With MACE-MPA-0 (machine-learned potential), we obtain for NbTaSe5 [#12] (remark: without LO-TO splitting) a highest zone-center phonon frequency of 239 cm⁻¹. With MACE-MPA-0 (machine-learned potential), we obtain for NiCo2Rh [#25] (remark: without LO-TO splitting) a highest zone-center phonon frequency of 252 cm⁻¹. With hybrid DFT (HSE06), we obtain for LaCr2SiGeC [P4mm] (remark: without LO-TO splitting) a highest zone-center phonon frequency of 546 cm⁻¹. With MACE-MPA-0 (machine-learned potential), we obtain for a sheet of As5P (remark: without LO-TO splitting) a highest zone-center phonon frequency of 292 cm⁻¹. Calculations on Zn3BeN2O [P4/mmm] with hybrid DFT (HSE06) (remark: without LO-TO splitting) yield a highest zone-center phonon frequency of 1309 cm⁻¹. With DFT-PBEsol, we obtain for In2ZnCu2Se5 [#8] (remark: without LO-TO splitting) a highest zone-center phonon frequency of 229 cm⁻¹. Calculations on SnAl2SrO6 [#164] with rev-vdW-DF2 (remark: without LO-TO splitting) yield a highest zone-center phonon frequency of 937 cm⁻¹. Calculations on Ti6CoNi [P-6m2] with MACE-MPA-0 (machine-learned potential) (remark: without LO-TO splitting) yield a highest zone-center phonon frequency of 229 cm⁻¹. With PET-OMat-S (machine-learned potential), we obtain for ScIrCoSi [F-43m] (remark: without LO-TO splitting) a highest zone-center phonon frequency of 313 cm⁻¹. With PET-OMat-S (machine-learned potential), we obtain for FeCo3Ni3 [I4mm] (remark: without LO-TO splitting) a highest zone-center phonon frequency of 282 cm⁻¹. With rVV10, we obtain for C4H11NO2Te [#31] (remark: without LO-TO splitting) a highest zone-center phonon frequency of 3188 cm⁻¹. With DFT-PBEsol, we obtain for HgIrTe4 [#10] (remark: without LO-TO splitting) a highest zone-center phonon frequency of 180 cm⁻¹. With MACE-MPA-0 (machine-learned potential), we obtain for Al4Te3O3 [#8] (remark: without LO-TO splitting) a highest zone-center phonon frequency of 632 cm⁻¹. With MACE-MPA-0 (machine-learned potential), we obtain for SrZrFe4Ge4 [C2/m] (remark: doubtful: it relaxed to a cell whose proportions differ from the given one's by over 8%; without LO-TO splitting) a highest zone-center phonon frequency of 216 cm⁻¹. Calculations on LiTlGeF6 [F-43m] with DFT-PBEsol (remark: without LO-TO splitting) yield a highest zone-center phonon frequency of 571 cm⁻¹. With r²SCAN+D3(BJ)-ATM, we obtain for Ba2Si3O8 [#4] (ε_biax = +0.75% in the (001) plane) (remark: without LO-TO splitting) a highest zone-center phonon frequency of 1165 cm⁻¹. Calculations on In2AgAu2Pd3 [#160] with SevenNet-0 (machine-learned potential) (remark: without LO-TO splitting) yield a highest zone-center phonon frequency of 132 cm⁻¹. With SevenNet-0 (machine-learned potential), we obtain for Mo5Al2 [R-3m] (remark: without LO-TO splitting) a highest zone-center phonon frequency of 281 cm⁻¹. With PET-OMat-S (machine-learned potential), we obtain for Bi2Mg4N [#139] (remark: without LO-TO splitting) a highest zone-center phonon frequency of 483 cm⁻¹. With hybrid DFT (HSE06), we obtain for Ni2Pd3RuSi3 [#38] (remark: without LO-TO splitting) a highest zone-center phonon frequency of 402 cm⁻¹. With PET-OMat-S (machine-learned potential), we obtain for SnGe3C2 [#156] (remark: without LO-TO splitting) a highest zone-center phonon frequency of 637 cm⁻¹. With EAM (force field), we obtain for TiNi7 [P-6m2] (remark: without LO-TO splitting) a highest zone-center phonon frequency of 368 cm⁻¹. Calculations on ZrNbN [P4/nmm] with hybrid DFT (HSE06) (remark: without LO-TO splitting) yield a highest zone-center phonon frequency of 544 cm⁻¹. With BEEF-vdW, we obtain for Zr2SnSe6 [P-31m] (remark: without LO-TO splitting) a highest zone-center phonon frequency of 232 cm⁻¹.